Computed values

single H2O inserted into amorphous In-Ga-Zn oxide (1:3:2 cation ratio) as an intact molecule or an OH pair, at a site beside a void where it rests at charge 0 as two hydroxyls, with O bonded to Zn at 2.09 Å, In at 2.27 Å, In at 2.31 Å, and O bonded to Ga at 2.00 Å, Ga at 2.05 Å, Fermi level at the conduction band minimum, against water vapour
functional: HISS
remark: a learned potential made the glass; not checked against measurements, and a related check on crystals missed; without dispersion; one site in one model
charged-state formation energy (q = 0): -0.25 eV

adsorbed CH3CHCH on Mo(110)
functional: optB88-vdW//rev-vdW-DF2
remark: the same calculation in rev-vdW-DF2 missed its lab check; some starts fell apart, so it may be short-lived
formation energy (reference species: CH4(g), H2(g)): 1.37 eV